gaseous SnCp(OH), name: (cyclopentadienyl)(hydroxo)tin by ωB97X-D3(BJ) -> shortest centre–ligand Sn–C bond distance 2.414 Å, maximum centre-to-ligand Sn–C distance 3.069 Å, distance between Sn and O 2.007 Å, Cp–Sn–O bond angle 114 deg
amorphous 1:1:4 indium-gallium-zinc oxide, O atom (bonded to 1 Ga and 2 Zn; 3.23 Å from the defect) at an O vacancy (charge 0; the missing O was bonded to 4 Zn; nearest metals Zn at 1.7 Å, Zn at 1.8 Å, Zn at 2.0 Å, Zn at 2.1 Å and Zn at 2.8 Å) by LAK on r2SCAN geometries (remark: such values missed their lab check; a learned potential made the glass) -> ¹⁷O quadrupolar coupling constant C_Q 3.71 MHz
Pt (111), bare, reaction HfCl4 → HfCl3* + Cl* at a full inhibitor layer of bis(dimethylamino)dimethylsilane (bound by SiMe2(NMe2)2 → SiC6H17N2* + ½ H2; 1.2 per nm²), slab cell with a surface area of 1.67 nm² by r2SCAN+rVV10 -> net Bader charge of the reacting Pt atom at the TS 0.12 e, net Bader charge of the reacting Hf atom at the TS 2.29 e, net Bader charge of the reacting Cl atom at the TS -0.48 e
dissociative attachment process e + GeClI → Cl + GeI⁻ in the gas phase by PBE0-D3(BJ)//ωB97X-D3(BJ) (remark: not checked against measurements) -> thermochemical threshold Eth(0 K) 2.42 eV
gaseous AlCl(NH2)⁻, singlet, anion of: amidochloroaluminium by ωB97X-D3(BJ) -> net Hirshfeld charge on the Al atom -0.20 e, net Hirshfeld charge on the Cl atom -0.45 e, amido ligand charge (Hirshfeld) -0.35 e
bare Ir(111), Zr atom (bonded to 4 N, and to 2 Ir of the surface) of intact adsorbed Zr(NMe2)4, coverage 0.98 per nm² by RPBE ΔSCF on r2SCAN+rVV10 geometries (remark: its lab check passed, but had no case like this; its calibration, in a metal, may not carry over; less sure for a transition metal in a compound) -> EB(Zr 3d5/2) (EF = 0, calibrated to one experimental line) 179.95 eV
orthorhombic YRhGe (Pnma, no. 62), structure optimized with r2SCAN, axes chosen so that c > a > b by DFT-PBEsol -> average Fermi velocity 3.92 ×10⁵ m/s
Cu (110), bare, reaction SiMe3(NMe2) → SiMe3* + NMe2* (SiMe3(NMe2) = (dimethylamino)trimethylsilane), slab cell with a surface area of 1.08 nm² by RPBE//r2SCAN+rVV10 (remark: not checked against measurements) -> ΔE_rxn (separated reactants → adsorbed products) 0.85 eV
the reaction Rh(C2H4)2* → Rh(C2H4)* + C2H4* on Al/Rh-terminated RhAl(110) by optB88-vdW//rev-vdW-DF2 (remark: the same calculation in rev-vdW-DF2 missed its lab check) -> forward barrier Ea,fwd, referenced to the adsorbed reactant 1.02 eV
bare Si(100), with buckled dimers (p(2×2)), Si atom (in H8NSi3; bonded to 2 H and N, and to Si of the surface) of reacted trisilylamine (split into H8NSi3 (on Si) and H (on Si)), coverage 0.85 per nm² by PBEsol ΔSCF on r2SCAN+rVV10 geometries (remark: its lab check passed, but had no case like this; other products may be lower) -> Si 2p3/2 BE (vs. E_vac of the adsorbate-free surface, one-point calibration to experiment) 105.83 eV, ΔEB(Si 2p3/2) relative to the substrate line 1.49 eV
unsupported (011) nanosheet comprising 12 cationic layers of m-Hf₀.₅Zr₀.₅O₂ (P21/c), Hf/Zr/Hf/Zr plane sequence, bare faces by r2SCAN+rVV10 (remark: not checked against measurements) -> mean Bader charge of the cations in cation layer 1, counted inward from the surface and averaged over the two faces 2.58 e, mean Bader charge of the cations in cation layer 2, counted inward from the surface and averaged over the two faces 2.65 e, mean Bader charge of the cations in cation layer 3, counted inward from the surface and averaged over the two faces 2.66 e, mean Bader charge of the cations in cation layer 4, counted inward from the surface and averaged over the two faces 2.66 e, mean Bader charge of the cations in cation layer 5, counted inward from the surface and averaged over the two faces 2.66 e, mean Bader charge of the cations in cation layer 6, counted inward from the surface and averaged over the two faces 2.66 e
C solute at the fcc Rh Σ3 (112)[11̄0] STGB, interstitial solute, N/A = 2.83 nm⁻² by LAK + Landauer transport (remark: the same calculation in r2SCAN missed its lab check on pure metals' clean boundaries; may not be converged) -> excess specific resistance relative to the clean boundary 0.023 fΩ m², resistance–area product (RA) 0.370 fΩ m², R̄ 46.3 %, Landauer conductance per unit cross-sectional area 1.250 ×10¹⁵ S/m²
CoI adsorbed on Al/Co-terminated CoAl(110) by RPBE//rev-vdW-DF2 (remark: the same calculation in rev-vdW-DF2 missed its lab check; the program warned about an electronic state) -> formation energy relative to Co(s), HI(g) and H₂(g) -0.65 eV
molybdenite (molybdenum disulfide) (P6₃/mmc, no. 194), sodium dopant on a molybdenum site by DD-RSH-CAM (remark: a lower state may be missing) -> lowest stable charge state -2 e
cubic titanium carbide (Fm3̄m, no. 225), decohesion between adjacent (110) planes, for a stepped cleave in a cell measuring 4.33 by 6.12 Å by DFT-r2SCAN (remark: not checked against measurements) -> relaxed work of separation W_sep for the lowest-energy structure found with r2SCAN (both surfaces combined) 5.67 J/m^2
2H-WS2 (P63/mmc), C on S's site next to a vacancy of S, 2H polytype, at the measured lattice, charge 0, atom: S with 3 W at 2.37 to 2.42 Å, 3.2 Å from the defect by PBEsol ΔSCF on r2SCAN geometries (remark: such values missed their lab check, which had only other elements) -> ΔEB(S 2p) relative to the perfect crystal 0.06 eV
reaction SiN(CH3)2* → N(CH3)2* + Si* on Si/Ti-terminated C54-TiSi2(131) (axes a < b < c) by rev-vdW-DF2 -> d(N–Si) at the transition state for the bond being cleaved 2.57 Å, magnitude of the imaginary vibrational wavenumber at the saddle point, slab kept rigid 131 cm^-1, net adsorbate charge at the transition state from Bader analysis -0.41 e, ΔZPE‡ (forward) -0.05 eV
reaction Ti(N(CH3)2)(Cp)* → Ti(N(CH3)2)* + (Cp)* on Si-terminated TiSi(210) (axes b < c < a) by rev-vdW-DF2 (remark: this method missed its lab check) -> forward barrier Ea,fwd, referenced to the adsorbed reactant 2.16 eV
L12 Pt₃Ga, relaxed using the r2SCAN functional by DFT-HSE06 (remark: the lattice has imaginary phonons at 295 K in one or more functionals) -> Sharvin conductance per unit area through the (001) plane 0.656 ×10¹⁵ S/m², Sharvin conductance per unit area through the (110) plane 0.638 ×10¹⁵ S/m², Sharvin conductance per unit area through the (111) plane 0.657 ×10¹⁵ S/m²
(110) surface of molybdenum with a 2×1 superstructure of oxygen in threefold hollows at half-monolayer coverage, C atom (bonded to 3 H and C; C-C 1.53 Å) of intact adsorbed GaEt3, adsorption density 0.89 nm⁻² by PBEsol ΔSCF on r2SCAN+rVV10 geometries (remark: its lab check passed, but had no case like this; at best metastable, as a reacted form is lower) -> EB(C 1s) (EF = 0, calibrated to one experimental line) 283.95 eV
gaseous [(ZnBr2)2]⁻, doublet, rearranged, anion of: zinc dibromide dimer by ωB97X-D3(BJ) -> lowest spin population on an individual bromine atom from Hirshfeld analysis 0.00, highest Hirshfeld spin population among the bromine atoms 0.07
HfCl₄/r-SnO₂(110) (clean), non-dissociative adsorption, θ = 0.78 nm⁻² by r2SCAN+rVV10 (remark: not checked against measurements; partly dissociated, with a bond stretched by over 18%; depends on the slab's thickness; at best metastable, as a reacted form is lower in r2SCAN+rVV10) -> ΔE_ads (negative means binding) -3.27 eV
(1̄11) facet of monoclinic HfO₂ hydroxylated to 2.3 terminal and 2.3 bridging OH sites per nm², band of the bend of OH bonded to two Hf (the lower in wavenumber of 2 such; one mode per cell) at the reacting site before the step O-H* + SiMe2(NMe2)2 → O-SiMe2(NMe2)* + HNMe2, A_cell = 1.3 nm² by DFT-PBEsol (remark: not checked against measurements) -> surface-normal component of the infrared intensity per cell 25 km/mol
gaseous GaH3(NMe3), name: trihydrido(trimethylamine)gallium by r2SCAN-D4//ωB97X-D3(BJ) (remark: not checked against measurements; the ion is at best metastable; a dipole-bound anion wouldn't show in this basis) -> AEA (anion consists of loosely bound fragments) -0.50 eV
the gas-phase reaction Ni(EtCp)2 + H2 → Ni(EtCp)H + EtCpH by ωB97M(2)//PBE0-D3(BJ) (remark: not checked against measurements; the saddle lies below the separated products; oxidative addition wasn't searched) -> ΔH‡ (298 K), one step, relative to separated reactants 180.8 kJ/mol
amorphous indium zinc oxide with an atomic In:Zn ratio of 1:2, In atom (with a share of the trapped electrons; neighbours O at 2.10, 2.15, 2.25 and 2.30 Å; nearest metal In at 2.84 Å; 1.83 Å from the defect) at an O vacancy (charge 0; the missing O was bonded to 4 In; nearest metals In at 1.7 Å, In at 1.8 Å, In at 2.5 Å, Zn at 2.9 Å and In at 2.9 Å) by LAK ΔSCF on r2SCAN geometries (remark: not checked against measurements; a learned potential made the glass; includes a lasting rearrangement of the glass) -> In 3d XPS binding energy shift vs. the mean over In atoms in the defect-free film 0.20 eV
Ru (0001), bare, reaction Ru(EtCp)2 → C14H17Ru* + H* (by C-H scission; Ru(EtCp)2 = bis(ethylcyclopentadienyl)ruthenium) at a full inhibitor layer of benzaldehyde (bound by benzaldehyde → C7H5O* + ½ H2; 2.5 per nm²), 10 Pa gas pressure, 1.57 nm² cell by transition-state theory on r2SCAN+rVV10 (remark: not checked against measurements; assumes that the H is carried off; the inhibitors move aside, over an unknown barrier; with estimated vibrations) -> log10(r_net / s⁻¹) per site at 150 °C, competing reactions neglected -12.4, log10(r_net / s⁻¹) per site at 250 °C, competing reactions neglected -10.3, log10(r_net / s⁻¹) per site at 350 °C, competing reactions neglected -8.9
amorphous gallium zinc oxide with an atomic Ga:Zn ratio of 5:1, O atom (neighbours Ga at 1.87 Å (which has 4 O), Ga at 1.90 Å (3 O), Zn at 2.05 Å (4 O), Zn at 2.23 Å (5 O); 3.41 Å from the defect) at an O vacancy (charge +1; the missing O was bonded to 3 Ga; nearest metals Ga at 2.0 Å, Ga at 2.4 Å, Ga at 2.5 Å, Ga at 3.1 Å and Zn at 3.5 Å) by DFT-r2SCAN (remark: a learned potential made the glass; this form is never the stable one in HSE06) -> s contribution to the local spin moment in the PAW sphere 0.009 electrons, spin-up minus spin-down p occupancy of the atom's PAW sphere 0.051 electrons
Ge-N scission by HF at an oxidized Ge nitride surface (aqueous, cluster model Ge(OH)₃-NH₂), with 3 extra explicit water molecules and 1 M etchant, via an associative route by r2SCAN-D4/SMD//B3LYP-D4 (remark: this method missed its lab check; a structure keeps a stray imaginary mode) -> ΔG‡ at 25 °C (maximum rise in G from the reactants or any prior minimum) 37.2 kJ/mol, common logarithm of the transition-state theory (TST) rate per bond per second in 1 molar etchant at 25 °C 6.3
a-SiO₂ slab with 4.1 surface OH per nm², reaction [C2H3O2]* + MoOCl4 → Cl* + [C2H3O2]MoOCl3 at a full inhibitor layer of acetic acid (bound by AcOH + OH* → C2H3O2* + H2O; 3.4 per nm²), less one molecule per cell,, slab cell with a surface area of 1.45 nm² by HSE06-D3(BJ)//r2SCAN+rVV10 (remark: not checked against measurements; from a constrained structure, not a true saddle; one patch of a glass that a learned potential made; the slab has a lower form) -> saddle-point energy relative to the isolated reactants 1.04 eV, activation barrier from the adsorbed state 2.02 eV
surface decomposition of CH₃C(CH₃)N* to CH₃C(CH₂)N* + H* on the Si termination of TaSi₂(101̄2) by harmonic transition-state theory on optB88-vdW//rev-vdW-DF2 (remark: the same calculation in rev-vdW-DF2 missed its lab check on barriers) -> log10(kf/s⁻¹) at 200 °C 1.8, log10(kf/s⁻¹) at 300 °C 3.6, log10(kf/s⁻¹) at 400 °C 4.9
splitting of Ni(CH₂CHCH₂)₂* into co-products Ni(CH₂CHCH₂)* and CH₂CHCH₂* on the (111) face of nickel by rev-vdW-DF2 (remark: this method puts whole depositions too far uphill) -> ΔE of reaction with adsorbates at infinite separation -0.16 eV